Simulation summary

* monoclinic AlGaB2Sb3As (Pm): LDA (remark: doubtful: it includes the strain energy of another functional's geometry) enthalpy of mixing ΔH_mix from the Pm end members AlB3Sb3As and AlGa3Sb3As 36.05 meV per atom